DFT results

HSE06 gives AuPd2Al4 in Cmmm an electronic density of states near the Fermi level (within about 0.2 eV) of 0.232 states/eV per atom. TM gives NiAs-type ScTe (uniaxial strain ∥ [11-20]: -1.5%) an electronic density of states near the Fermi level (within about 0.2 eV) of 0.798 states/eV per atom, an average band velocity magnitude at EF of 3.234 10⁵ m/s and a tension-positive uniaxial stress of -0.951 GPa. r2SCAN gives NbVW2 in P4/mmm an electronic density of states near the Fermi level (within about 0.2 eV) of 0.748 states/eV per atom, an average band velocity magnitude at EF of 6.002 10⁵ m/s, a direction-averaged Drude plasma frequency of 7.717 eV, an intraband plasma frequency ωp (E ∥ ab) of 7.799 eV, a c-axis Drude plasma frequency of 7.551 eV and a ⟨ρλ⟩ (orientational average) of 6.500 10⁻¹⁶ Ω m². HSE06 gives Co2Ni3Ag in P4/mmm ((001)-plane biaxial strain: -1.5%) an electronic density of states near the Fermi level (within about 0.2 eV) of 0.347 states/eV per atom, a DOS spin polarization near EF of -38.81 %, a highest spin moment of any atom of 2.079 μB and a mean in-plane stress σ∥ (positive = tensile) of -5.061 GPa. optB88-vdW predicts that LaAgZn2 in Fm-3m has an electronic density of states near the Fermi level (within about 0.2 eV) of 0.409 states/eV per atom and an average band velocity magnitude at EF of 4.747 10⁵ m/s. HSE06 predicts that SrGa3Al in I4mm has an electronic density of states near the Fermi level (within about 0.2 eV) of 0.175 states/eV per atom. r2SCAN gives TaMoCuPt in Pmmm (on the lattice of TaMoIrPt) an electronic density of states near the Fermi level (within about 0.2 eV) of 0.763 states/eV per atom, an average band velocity magnitude at EF of 4.293 10⁵ m/s, a direction-averaged Drude plasma frequency of 5.661 eV and a ⟨ρλ⟩ (orientational average) of 8.504 10⁻¹⁶ Ω m². vdW-DF-cx predicts that TiMo2Ir in F-43m (in the unit cell of TiMo2Al) has an electronic density of states near the Fermi level (within about 0.2 eV) of 0.878 states/eV per atom and an average band velocity magnitude at EF of 3.118 10⁵ m/s.